{"compound": "monoclinic EuTaO₄ (europium tantalum oxide)", "space_group": "P2/c, no. 13", "method": "r2SCAN", "electron mass (at 6° from [10−1]) [m_e]": 20, "electron mass (at 4° from [101]) [m_e]": 34}
{"compound": "monoclinic Y₃Se₄ (yttrium selenide)", "space_group": "C2/m, no. 12", "method": "r²SCAN+rVV10", "mean Bader charge (Y) [e]": 1.87, "mean Bader charge (Se) [e]": -1.40}
{"compound": "tetragonal Ti₄RhBi₂ intermetallic", "space_group": "I4/mcm, no. 140", "method": "r2SCAN", "mean Bader basin volume (Ti) [Å³]": 12.7, "mean Bader basin volume (Rh) [Å³]": 21.7, "mean Bader basin volume (Bi) [Å³]": 34.9}
{"compound": "Ba2HfVS6", "space_group": "Fm-3m", "method": "r2SCAN", "highest NQR line (S) [MHz]": 2.97}
{"compound": "monoclinic NbP₃O₉", "space_group": "Cc, no. 9", "method": "r2SCAN", "elastic constant (C44) [GPa]": 30.3, "elastic constant (C55) [GPa]": 32.7, "elastic constant (C66) [GPa]": 33.1, "elastic constant (C15) [GPa]": -13.3, "elastic constant (C25) [GPa]": -1.8, "elastic constant (C35) [GPa]": 9.4}
{"compound": "cubic SnTe₃O₈", "space_group": "Ia3̄, no. 206", "method": "HSE06", "calculated least direct gap [eV]": 4.65, "calculated band gap with spin-orbit coupling [eV]": 4.61, "calculated least direct gap with spin-orbit coupling [eV]": 4.61}
{"compound": "tetragonal SrZn₂Bi₂ intermetallic", "space_group": "I4/mmm, no. 139", "method": "r²SCAN+rVV10", "states at the Fermi level [per eV per atom]": 0.24}
{"compound": "orthorhombic Y₃Ir₂Al₉ intermetallic", "space_group": "Immm, no. 71", "method": "r2SCAN", "unscreened plasma energy of free electrons [eV]": 2.84, "least unscreened plasma energy over polarisations [eV]": 2.59, "lowest plasmon [eV]": 15.85, "plasmonic quality −ε1/ε2 at 633 nm": 0.08, "sunlight absorbed by an opaque piece [%]": 43, "daylight through a 10 nm film [%]": 21}
{"compound": "orthorhombic SrIn₂S₄ (strontium indium sulfide)", "space_group": "Cccm, no. 66", "method": "r²SCAN+rVV10", "energy above hull [meV/atom]": 16, "cohesive energy [eV/atom]": 4.07, "density [g/cm³]": 4.12}
{"compound": "cubic Lu₂ZnO₄ (lutetium zinc oxide)", "space_group": "Fd3̄m, no. 227", "method": "r2SCAN", "hydrostatic bulk modulus [GPa]": 144}
{"compound": "tetragonal CaLa₃Co₈P₈ (calcium lanthanum cobalt phosphide)", "space_group": "P4/mmm, no. 123", "method": "r2SCAN", "band centre from the Fermi level (filled shells, P 3p) [eV]": -4.54}
{"compound": "monoclinic Hg₃Se₂S", "space_group": "Cc, no. 9", "method": "r²SCAN+rVV10", "field gradient Vzz (S) [×10²¹ V/m²]": 0.69, "field gradient's asymmetry (S)": 0.28, "quadrupole coupling size (S) [MHz]": 1.16, "highest NQR line (S) [MHz]": 0.587}
{"compound": "tetragonal Cs₂CdCrCl₆ (cesium cadmium chromium chloride)", "space_group": "I4/mmm, no. 139", "method": "r²SCAN+U+rVV10", "field gradient Vzz (Cs) [×10²¹ V/m²]": 0.68, "field gradient's asymmetry (Cs)": 0.00, "quadrupole coupling size (Cs) [MHz]": 0.056, "highest NQR line (Cs) [MHz]": 0.012, "field gradient Vzz (Cd) [×10²¹ V/m²]": -10.6, "field gradient's asymmetry (Cd)": 0.00}
{"compound": "Sc2MgHfP4", "space_group": "P2/m", "method": "r2SCAN", "states at the Fermi level [per eV per atom]": 0.11}
{"compound": "CrP2O7", "space_group": "P21/c", "method": "r²SCAN+U", "electrons per atom (filled shells, Cr 3d)": 3.9, "band centre from the valence band top (filled shells, Cr 3d) [eV]": -3.38, "electrons per atom (filled shells, P 3p)": 1.1, "band centre from the valence band top (filled shells, P 3p) [eV]": -5.89, "electrons per atom (filled shells, O 2p)": 5.0, "band centre from the valence band top (filled shells, O 2p) [eV]": -3.46}
{"compound": "orthorhombic CuCoPu₂O₈ (copper cobalt plutonium oxide)", "space_group": "Cmmm, no. 65", "method": "r²SCAN+U", "hole mass (along c) [m_e]": 2.0, "hole mass (along a) [m_e]": 3.2}
{"compound": "orthorhombic Y₂Ni₅Zn₅ intermetallic", "space_group": "Pmmm, no. 47", "method": "r2SCAN", "mean Bader charge (Y) [e]": 1.72, "mean Bader charge (Ni) [e]": -0.51, "mean Bader charge (Zn) [e]": -0.17}
{"compound": "trigonal ThIBr", "space_group": "P3m1, no. 156", "method": "r²SCAN+rVV10", "mean Bader basin volume (Th) [Å³]": 26.7, "mean Bader basin volume (I) [Å³]": 38.1, "mean Bader basin volume (Br) [Å³]": 33.0}
{"compound": "tetragonal Rb₂CuFe(CN)₆", "space_group": "I4/mmm, no. 139", "method": "r2SCAN", "mean Bader basin volume (Rb) [Å³]": 32.0, "mean Bader basin volume (Cu) [Å³]": 9.0, "mean Bader basin volume (Fe) [Å³]": 7.8, "mean Bader basin volume (C) [Å³]": 10.6, "mean Bader basin volume (N) [Å³]": 21.0}
{"compound": "V5GaB2", "space_group": "I4/mcm", "method": "r2SCAN", "formation energy [eV/atom]": -0.6}
{"compound": "rhombohedral Y₄RuIr₂ intermetallic", "space_group": "R3̄m, no. 166", "method": "r2SCAN", "states at the Fermi level per eV per atom of its element (Y 4d)": 0.47, "states at the Fermi level per eV per atom of its element (Ru 4d)": 0.39, "states at the Fermi level per eV per atom of its element (Ir 5d)": 0.13}
{"compound": "orthorhombic ScCuIn₂ intermetallic", "space_group": "Cmcm, no. 63", "method": "r2SCAN", "field gradient Vzz (Sc) [×10²¹ V/m²]": 0.63, "field gradient's asymmetry (Sc)": 0.87, "quadrupole coupling size (Sc) [MHz]": 3.35, "highest NQR line (Sc) [MHz]": 0.659, "field gradient Vzz (Cu) [×10²¹ V/m²]": 1.90, "field gradient's asymmetry (Cu)": 0.71}
{"compound": "orthorhombic AuZnGa₄ intermetallic", "space_group": "P222, no. 16", "method": "r2SCAN", "width of hyperbolic range [eV]": 0.00, "mean interband ε2 from 800 to 2500 nm": 112}
{"compound": "tetragonal HfNb₄Ir₅ intermetallic", "space_group": "P4/mmm, no. 123", "method": "r2SCAN", "permittivity at 633 nm (ε1)": 15, "permittivity at 633 nm (ε2)": 23}
{"compound": "CaLaCoO4", "space_group": "I4mm", "method": "r²SCAN+U", "electrons per atom (filled shells, La 5d)": 1.2, "band centre from the valence band top (filled shells, La 5d) [eV]": -2.71, "electrons per atom (filled shells, La 4f)": 0.2, "band centre from the valence band top (filled shells, La 4f) [eV]": -1.81, "electrons per atom (filled shells, Co 3d)": 7.1, "band centre from the valence band top (filled shells, Co 3d) [eV]": -2.38}
{"compound": "orthorhombic NbNiRh intermetallic", "space_group": "Amm2, no. 38", "method": "r2SCAN", "colour CIELAB (L*)": 80, "colour CIELAB (a*)": 2, "colour CIELAB (b*)": -1, "colour CIELAB (C*)": 2}
{"compound": "monoclinic KLiNpTe₃ (potassium lithium neptunium telluride)", "space_group": "P2₁/m, no. 11", "method": "r²SCAN+rVV10", "electron effective mass [m_e]": 14.00}
{"compound": "triclinic C₁₆H₃₂CoN₂O₁₆P₄", "space_group": "P1̄, no. 2", "method": "r²SCAN+rVV10", "volume [Å³/atom]": 9}
{"compound": "triclinic C₉H₂₄Cl₂N₂O", "space_group": "P1̄, no. 2", "method": "r²SCAN+rVV10", "elastic constant (C11) [GPa]": 18.7, "elastic constant (C12) [GPa]": 13.7, "elastic constant (C13) [GPa]": 7.3, "elastic constant (C22) [GPa]": 22.8, "elastic constant (C23) [GPa]": 5.8, "elastic constant (C33) [GPa]": 23.9}
{"compound": "tetragonal YRhAl₅ intermetallic", "space_group": "P4/mmm, no. 123", "method": "r2SCAN", "elastic constant (C11) [GPa]": 208, "elastic constant (C12) [GPa]": 38.9, "elastic constant (C13) [GPa]": 52.7, "elastic constant (C33) [GPa]": 211, "elastic constant (C44) [GPa]": 74.6, "elastic constant (C66) [GPa]": 56.9}
{"compound": "dehydroxylated pyrophyllite (Al₂Si₄O₁₁)", "method": "r²SCAN+rVV10", "mean Bader charge (Al) [e]": 2.59, "mean Bader charge (Si) [e]": 3.35, "mean Bader charge (O) [e]": -1.69}
{"compound": "monoclinic K₂SiO₂(NH₂)₂", "space_group": "P2₁/c, no. 14", "method": "r2SCAN", "energy above hull [meV/atom]": 0.0, "cohesive energy [eV/atom]": 4.07, "density [g/cm³]": 2.27}